First-principles data

Crystal & Symmetry & System & Functional & Remark & Result & experiment \\
\hline
SiAl$_{2}$ & P$\bar{3}$m1, trigonal & (10$\bar{1}$0)-oriented surface, t$_{film}$ = 22.2 Å & PBE+D3 & - & work function φ 4.35 eV & - \\
MnPdGe & P$\bar{6}$2m, hexagonal & (10$\bar{1}$0)-oriented surface, t$_{film}$ = 10.1 Å & PBEsol & - & density of states within about 0.2 eV of the Fermi energy 0.459 states/eV per atom; DOS spin polarization near E$_{F}$ -36.12 %; maximum site-projected spin moment 3.527 μ_B & - \\
Sn$_{2}$Ge$_{7}$Si$_{3}$ & P3m1, trigonal & indium substituting for tin (next to 4 Ge), In doping level: 25% & LDA & doubtful & net spin magnetisation per cell 0.067 μ_B; maximum site-projected spin moment 0.012 μ_B & - \\
Li$_{2}$TaNbO$_{6}$ & R3, rhombohedral & neutral tantalum-on-lithium antisite (site 1 of 2), pure-element reservoirs, 40-atom supercell & PBE & - & formation enthalpy 3.36 eV & - \\
Ge$_{3}$Si$_{7}$ & R3m, rhombohedral & - & HSE03 & - & calculated widest band gap in the vicinity of the Fermi level 0.783 eV; calculated E$_{LUMO}$ − E$_{HOMO}$ 0.783 eV & Si0.7Ge0.3 (alloy, amorphous): optical gap = 1.55 eV (film, hydrogenated (a-Si1-xGex:H), glow discharge) \\
WHfSTe$_{3}$ & P3m1, trigonal & - & rev-vdW-DF2 & - & density of states within about 0.4 eV of the Fermi energy 0.450 states/eV per atom & - \\
Ta$_{3}$VO$_{8}$ & C222, orthorhombic & - & PBEsol & doubtful & enthalpy of formation -2.65 eV atom⁻¹ & - \\
WGeSi & I4mm, tetragonal & - & MS2 & doubtful: the average over energy may be far from the value at the Fermi level itself, and can even change the other way & density of states within about 0.4 eV of the Fermi energy 0.184 states/eV per atom & - \\
Sb2SSeTe & R3m, No. 160 & zinc dopant on an antimony site (3-fold site), 1 in 14 & PET-OMat-S+D3(BJ) (machine-learned potential) & - & substitution energy E$_{sub}$ -0.45 eV & - \\
PbGeSi$_{6}$C$_{6}$Sn$_{2}$ & Pm, monoclinic & - & PET-OMAD-S (machine-learned potential) & - & volume 15.6 Å3/atom & - \\
CoPd & R-3m & neutral N interstitial, 32-atom cell & PBEsol & - & density of states within about 0.4 eV of the Fermi energy 1.182 states/eV per atom; DOS spin polarization near E$_{F}$ -62.83 %; net spin magnetisation per cell 31.21 μ_B; maximum site-projected spin moment 1.887 μ_B & - \\
Ti$_{2}$AuCu & P4mm, tetragonal & (110)-oriented surface, t$_{film}$ = 9.0 Å & PBEsol & - & surface energy σ 1.87 J/m² & - \\
B2 AlRu & Pm$\bar{3}$m, cubic & (110)-oriented surface, t$_{film}$ = 8.4 Å & BLYP & - & work function φ 4.32 eV & - \\
WMoN$_{2}$ & P3m1, trigonal & neutral boron interstitial defect, pure-element reservoirs, 32-atom supercell & PBE & - & formation enthalpy 4.29 eV & - \\
Sb$_{2}$S$_{3}$ & P$\bar{3}$m1, trigonal & - & PBE+D3(BJ) & - & a 3.878 Å; lattice constant c 9.287 Å; ρ 4.663 g/cm3; mean NN distance 2.704 Å; average spacing between neighboring layers 9.287 Å & Sb2S3 (stibnite, Pnma): density = 4.6276 g/cm³ (298 K, X-ray diffraction) \\
GeSi$_{4}$ & C2/m, monoclinic & (100)-oriented surface, hydrogen-terminated film, 11.3 Å thick & PBEsol & - & ionization energy 4.75 eV & - \\
α-SnO & P4/nmm & sheet, 2 layers & r2SCAN+rVV10 & - & energy of cleavage 0.52 J/m² & - \\
VCo$_{2}$Al & Fm$\bar{3}$m, cubic & neutral vacancy on the cobalt sublattice, 32-atom supercell & PBEsol & - & density of states within about 0.4 eV of the Fermi energy 0.747 states/eV per atom; net spin magnetisation per cell 12.92 μ_B; maximum site-projected spin moment 0.971 μ_B & - \\
strontium tin ruthenium oxide Sr2SnRuO6 & I4/m & - & PBE & not the ground state & density of states within about 0.4 eV of the Fermi energy 0.332 states/eV per atom; DOS spin polarization near E$_{F}$ -85.86 %; maximum site-projected spin moment 1.412 μ_B & - \\
CoCu2 & Fm-3m & (111) surface, 6.4 Å film & PBEsol & doubtful: the cells may differ in a second way, such as a distortion that only some of them made, so their differences needn't come from the stated change & work function φ 3.75 eV & - \\
Mn$_{12}$Si$_{3}$Ge & Pm$\bar{3}$m, cubic & - & r2SCAN & - & net magnetic moment μ 1.78 μB/atom & - \\
Sc$_{3}$InN$_{4}$ & R$\bar{3}$m, rhombohedral & - & PBEsol & - & enthalpy of formation -1.51 eV atom⁻¹ & - \\
ScGaS$_{3}$ & - & neutral vacancy on the scandium sublattice in a sheet, 35-atom supercell & PBE & - & thickness between the outermost atoms 6.084 Å; average outward displacement of the defect's nearest neighbors 0.002 Å; largest atomic shift in the host crystal 0.124 Å & - \\
monoclinic Ga$_{2}$O$_{3}$ & - & (100)-oriented surface, t$_{film}$ = 12.1 Å & WC & doubtful: it includes the strain energy of another functional's geometry & surface energy σ 0.65 J/m² & - \\